Simulation summary

When the initial uptake of (cyclopentadienyl)tris(dimethylamido)hafnium after the inhibitor butylphosphonic acid (100 Pa; a layer with a one-molecule gap in each cell wherever it stays) on bare Ru(0001) vs. a-HfO2 (6.7 OH/nm²) (precursor pressure of 10 Pa) is calculated with transition-state theory on rev-vdW-DF2//r²SCAN+rVV10 (no better than guessing on published processes) (remark: this method missed its lab check on sticking probabilities; first steps on ideal surfaces, not a film's selectivity; one patch of a glass that a learned potential made; this approach missed its lab check on selectivity; uptake on HfO2 is rough; uptake on Ru(0001) is rough), the lg of the substrate-to-substrate uptake rate ratio, Ru(0001) divided by HfO2, T = 150 °C is -29.6 and the lg of the substrate-to-substrate uptake rate ratio, Ru(0001) divided by HfO2, T = 250 °C is -24.0.